{"formula": "intermediate in the aqueous cleavage of the Ge-Si bond of GeH2-Si on an edge of a ten-atom cage cut from silicon and capped with H, as on a (100) face, with Si elsewhere (a cluster model of SiGe) by F⁻", "case": "3 further explicit waters, etchant at 1 mol/L, direct path with no adduct; at this point: with the bond broken and a new group on the center", "xc": "B3LYP-D4/C-PCM", "Ge-Si distance (bond to the leaving group) [Å]": 4.419}